Formula & Space group & System & Functional & Remark & Ideal strength (true stress, limited by phonon instability) [GPa] & Engineering shear strain γ at first instability [%] \\
\hline
ruthenium metal & Fm$\bar{3}$m & sheared along [11$\bar{2}$] on (111) with all other stress components relaxed to a constant 2 GPa hydrostatic tension, stress and strain in excess of their hydrostatic values & r²SCAN & not checked against measurements; approximate; only a few wavevectors were tested & 14.0 & 9.6 \\